Formula & System & Method & Result \\
\hline
gaseous Ge(SMe)4⁻ & doublet, anion of: tetrakis(methanethiolato)germane & ωB97X-D3(BJ) & Hirshfeld charge on the Ge atom 0.14 e; least positive Hirshfeld charge on one methanethiolato ligand -0.32 e; most positive Hirshfeld charge on one methanethiolato ligand -0.26 e; Hirshfeld spin population on the Ge atom 0.35; lowest Hirshfeld spin population on one methanethiolato ligand 0.04; highest Hirshfeld spin population on one methanethiolato ligand 0.28 \\
gaseous GeCl3(OtBu)⁻ & doublet, anion of: (tert-butoxy)trichlorogermane & ωB97X-D3(BJ) & Hirshfeld charge on the Ge atom 0.30 e; least positive Hirshfeld charge on one Cl atom -0.36 e; most positive Hirshfeld charge on one Cl atom -0.26 e; Hirshfeld charge on the tert-butoxo ligand -0.33 e; Hirshfeld spin population on the Ge atom 0.42; lowest Hirshfeld spin population on one Cl atom 0.08 \\
gaseous GeF2Br & name: bromodifluorogermyl radical & ωB97X-D3(BJ) & Hirshfeld charge on the Ge atom 0.51 e; Hirshfeld charge on each F atom -0.22 e; Hirshfeld charge on the Br atom -0.07 e; Hirshfeld spin population on the Ge atom 0.62; Hirshfeld spin population on each F atom 0.09; Hirshfeld spin population on the Br atom 0.21 \\
gaseous GeMe2Br⁺ & singlet, cation of: bromodimethylgermanium & ωB97X-D3(BJ) & Hirshfeld charge on the Ge atom 0.67 e; Hirshfeld charge on each methyl ligand 0.13 e; Hirshfeld charge on the Br atom 0.08 e \\
gaseous GeH2Et⁺ & singlet, cation of: ethyldihydridogermanium & ωB97X-D3(BJ) & Hirshfeld charge on the Ge atom 0.77 e; Hirshfeld charge on each lone H on the central Ge 0.03 e; Hirshfeld charge on the ethyl ligand 0.18 e \\
gaseous GeH3(SiH3) & name: (silyl)germane & ωB97X-D3(BJ) & Hirshfeld charge on the Ge atom 0.17 e; Hirshfeld charge on each lone H on the central Ge -0.06 e; Hirshfeld charge on the silyl ligand 0.00 e \\
gaseous GeMe2(OH)2⁺ & doublet, cation of: dihydroxydimethylgermane & ωB97X-D3(BJ) & Hirshfeld charge on the Ge atom 0.67 e; least positive Hirshfeld charge on one methyl ligand 0.14 e; most positive Hirshfeld charge on one methyl ligand 0.31 e; Hirshfeld charge on each hydroxo ligand -0.05 e; Hirshfeld spin population on the Ge atom 0.12; lowest Hirshfeld spin population on one methyl ligand 0.09 \\
gaseous GeH(OH)2⁺ & singlet, cation of: hydridodihydroxogermanium & ωB97X-D3(BJ) & Hirshfeld charge on the Ge atom 0.91 e; Hirshfeld charge on the lone H on the central Ge 0.08 e; Hirshfeld charge on each hydroxo ligand 0.00 e \\